Simulation summary

When P at the coherent interface of Ir(111) with Ru(0001) (substituting for Ir 3.3 Å from the interface plane, one solute atom per 0.77 nm², matched at 1:1 surface cells, rotated by 0°, Ru strained by 0.5% and 0.5%) is calculated with DFT (r2SCAN) (remark: not checked against measurements; an idealized interface, with no sites tried inside the Ru), the energy change on moving the solute from a substitutional site in bulk Ir to the segregation site is -0.06 eV.